In6WO12 (space group R-3), +1% uniaxial strain along [1-100], other dimensions held by r²SCAN => calculated E_g 2.57 eV
InGaCdO4 (space group R3m) by PBEsol => calculated direct band gap 0.517 eV
monoclinic PbSn9 (space group C2, monoclinic), under an applied pressure of 1 GPa by PBEsol (remark: doubtful: the k-mesh, or the interpolation on it, may be too coarse) => lattice parameter a 10.37 Å, unit-cell parameter b 8.324 Å, lattice parameter c 6.235 Å
orthorhombic Fe2CoPtNi4 (space group Pmmm, orthorhombic) by SCAN => average volume per atom 11.3 Å³/atom
hexagonal Mn3Fe3Si2 (space group P-6m2, hexagonal) by LDA => DOS near E_F (about ±0.2 eV) 1.526 states/eV per atom, DOS spin polarization near E_F 9.68 %, largest local magnetic moment (spin contribution) 0.941 μ_B
Zr2PbO3 (space group P-6m2) by PBEsol => ρ 8.441 g/cm³, average nearest-neighbor distance 2.328 Å, lattice parameter a 3.137 Å, lattice parameter c 10.10 Å, average Pb-site bond length (14 nearest neighbors) 3.136 Å
orthorhombic Al2SeS (space group Pmn2_1, orthorhombic), uniaxially strained by +0.5% along [001] by PBE => calculated direct band gap 1.789 eV
Mn2CoCuSb2 (space group P-4m2) by MACE-MPA-0 (machine-learned potential) => elastic stiffness c44 47.29 GPa